With r²SCAN, we obtain for NbNiBe2 (R-3m) a net magnetization of 0.00 μ_B/atom.
With r²SCAN, we obtain for AgLiS (#36) a net magnetization of 0.00 μ_B/atom.
With r2SCAN+U, we obtain for MoVCl6 (#148) a net magnetization of 0.62 μ_B/atom.
With r2SCAN+rVV10, we obtain for Bi4Cd3K2 (#64) a net magnetization of 0.00 μ_B/atom.
Calculations on Fe2Mg3H14 (#6) with r²SCAN yield a net magnetization of 0.00 μ_B/atom.
Calculations on HfHg2F6 (#12) with HSE06 yield a net magnetization of 0.00 μ_B/atom.
Calculations on U2ReOs (Pmm2) with r²SCAN (remark: the magnetic order is undecided) yield a net magnetization of 0.27 μ_B/atom.
Calculations on Li8Pb2Bi (R-3m) with r²SCAN yield a net magnetization of 0.00 μ_B/atom.